Computed values

VNbO4 (No. 12); r2SCAN+U; bulk modulus 162 GPa
schafarzikite-type NiSb2O4, (100) surface; r2SCAN+U; surface energy 0.49 J/m²
TiZr3O8 (No. 121), (001) surface; r2SCAN+rVV10; surface energy 1.54 J/m²
GaSbSe3 (Pnma), (001) surface; r2SCAN+rVV10; ionization potential 5.41 eV
BaPr2NiO5 (Immm); r2SCAN+U (remark: 4f moments left out); largest atomic moment 1.62 μB; magnetisation 0.00 T; lead of parallel spins over the best other order -51 meV per magnetic atom
Magnéli phase V5O9 (No. 2), element: V; PBEsol+U+V (U and V by linear response); largest moment of an atom by PBEsol+U+V 1.51 μB
CdIrF6 (R-3); r2SCAN (remark: the magnetic order is undecided); net magnetic moment 0.12 μB per atom
Cu2CdO4 (I41/a); r2SCANh, of the electrons alone, at long wavelengths; birefringence 0.655; refractive index 2.802
Rb2HgAsI6 (Fm-3m); r2SCAN+rVV10; volume 40.6 Å³ per atom
GaMgAgSe3 (No. 9); r2SCAN; electronic permittivity by r2SCAN 6.20
Li2Sn2Se3 (C2/m); AMSET without the carriers' screening of phonons (r2SCAN's bands fitted to HSE06's, with spin-orbit coupling); mobility of electrons at 600 K by AMSET 33 cm²/(V s); peak power factor with electrons at 600 K by AMSET 2.6 μW/(cm K²); Seebeck coefficient with 10¹⁹ electrons per cm³ at 600 K by AMSET -205 μV/K; peak figure of merit with electrons at 600 K for an assumed lattice 0.12; mobility of electrons at 600 K by AMSET along the second-best axis 29 cm²/(V s); rate at which polar phonons scatter electrons in the pure crystal at 600 K 206.1 per ps
Ba3Ga4O9 (P-1); r2SCAN; lattice thermal conductivity along a at 600 K by the Boltzmann equation in r2SCAN 0.87 W/(m K); lattice thermal conductivity along b at 600 K by the Boltzmann equation in r2SCAN 0.99 W/(m K); lattice thermal conductivity along c at 600 K by the Boltzmann equation in r2SCAN 1.03 W/(m K); free path beyond which half of the heat is carried at 600 K by the Boltzmann equation in r2SCAN 9.6 nm; mean lattice thermal conductivity with one isotope of each element at 600 K by the Boltzmann equation in r2SCAN 0.97 W/(m K); share of the heat-carrying phonons' scattering that is by four-phonon collisions at 600 K by the Boltzmann equation in r2SCAN 35.1 %
InMg2CuS4 (No. 121); HSE06; computed least direct gap 2.41 eV; computed band gap with spin-orbit coupling 2.39 eV
Fe5Co2 (R-3m), (11-20) surface; r2SCAN; work function 4.90 eV
CdAs2 (No. 98); r2SCAN+rVV10; formation energy -0.13 eV per atom [lab value: formation enthalpy = -17.5 kJ/mol, or -0.0605 eV/atom (tetragonal, 298 K)]
Nb2LiO5 (No. 2); r2SCAN (remark: the magnetic order is undecided); largest atomic moment 0.40 μB; magnetisation 0.13 T; lead of parallel spins over the best other order 3 meV per magnetic atom
InHf2N (No. 194); Boltzmann equation in r2SCAN (remark: without scattering by electrons; metallic, and in good metals electrons carry most of the heat; the lattice part leaves out scattering by electrons, so may be too high); electronic thermal conductivity by Wiedemann Franz at 300 K (r2SCAN) 31.00 W/(m K); ratio of the best direction's lattice thermal conductivity to the worst's at 300 K by the Boltzmann equation in r2SCAN 1.87; lattice thermal conductivity in its worst direction at 300 K by the Boltzmann equation in r2SCAN 11.62 W/(m K); mean lattice thermal conductivity in r2SCAN at 300 K 18.4 W/(m K)
Al7GaN8 (No. 8); r2SCAN; formation energy -1.51 eV per atom
SiAsS (No. 2); Boltzmann equation in r2SCAN+rVV10; share of the lattice thermal conductivity that is tunnelling between modes at 300 K by the Boltzmann equation in r2SCAN 0.62 %; ratio of the best direction's lattice thermal conductivity to the worst's at 300 K by the Boltzmann equation in r2SCAN 13.61; lattice thermal conductivity in its worst direction at 300 K by the Boltzmann equation in r2SCAN 1.43 W/(m K); mean width of the phonons, as a share of their frequency, at 300 K by the Boltzmann equation in r2SCAN 0.88 %; mean lattice thermal conductivity in r2SCAN with dispersion forces at 300 K 9.38 W/(m K)
Sr3Ge2Sb4 (No. 14); r2SCAN+rVV10; bulk modulus 38 GPa
Cu2GeTeS2 (Cc); r2SCAN+rVV10; shear modulus 31 GPa; Young's modulus 82 GPa
Ti5Bi (Cmmm); r2SCAN+rVV10; formation energy -0.12 eV per atom
PbSc2P (No. 166); Eliashberg theory (on r2SCAN's linear response, with PBEsol's spin-orbit correction); Sommerfeld coefficient γ in r2SCAN, with any correction for spin-orbit coupling 4.56 mJ/(mol K²); superconducting temperature by anisotropic Eliashberg theory in r2SCAN, with any correction for spin-orbit coupling 0.2 K; electron-phonon coupling λ 0.32; superconducting temperature by isotropic Eliashberg theory 0.0 K; product of λ and the phonons' mean square energy in r2SCAN, with any correction for spin-orbit coupling 86 meV²; logarithmic mean energy of the phonons that couple in r2SCAN, with any correction for spin-orbit coupling 8.9 meV
Si3As4 (No. 215); HSE06; computed least direct gap 0.99 eV